compound & symmetry & system & theory & remark & result & experiment \\
\hline
tetragonal Ca$_{4}$NSbBr$_{2}$ & #119 & at 1 GPa & PBEsol & doubtful & m$_{h}$* (harmonic average over directions) 0.863 m_e & - \\
orthorhombic Sc$_{2}$Se$_{3}$ & #62 & (100) plane strained biaxially by -2% & r²SCAN & - & cell parameter a 10.76 Å; length of lattice vector b 3.710 Å; c-axis length 10.42 Å; mass density 5.219 g/cc; mean NN distance 2.725 Å; minimum distance from Sc to its nearest neighbors 2.704 Å & unstrained Sc2Se3 (Sc2S3 type, orthorhombic, Fddd): density 4.55 g/cm³ (298 K) \\
tetragonal W$_{2}$MoO$_{9}$ & #123 & - & PBE & - & volume per atom 14.0 Å³ per atom & - \\
ReW2NbS8 & Pmm2, orthorhombic & +1.6% uniaxial deformation along [001], cell otherwise fixed & rev-vdW-DF2 & doubtful: the result may have an error that comes from the set-up or the analysis & calculated E$_{gap}$ 0.62 eV & - \\
tetragonal ordered Ba$_{0.5}$Ca$_{0.5}$ZrO$_{3}$ & #123 & - & LAK & - & calculated E$_{gap}$ 3.90 eV & - \\
cubic GaP & #216 & lattice parameters set to GaAs values & PBE & - & G$_{VRH}$ 42.54 GPa; E$_{Hill}$ 93.75 GPa; elastic stiffness coefficient c$_{11}$ 84.52 GPa; elastic stiffness coefficient c$_{12}$ 16.62 GPa; elastic stiffness coefficient c$_{44}$ 49.47 GPa & unstrained GaP (F-43m): shear modulus 56.5 GPa, Young's modulus 142 GPa, C11 141 GPa, C12 62.03 GPa, C44 70.47 GPa (single crystal, 300 K) \\
FeNiGe & P63/mmc & +2.4% biaxial strain in the (11-20) plane, other dimensions held & PBE & - & mean NN distance 2.459 Å; minimum distance from Ni to its nearest neighbors 2.382 Å; first-shell Ni bond distance (max.) 2.744 Å & - \\
orthorhombic ordered TaW$_{1.5}$Mo$_{0.5}$N$_{3}$ & #38 & - & PBE & - & first-shell N bond distance (max.) 2.239 Å & - \\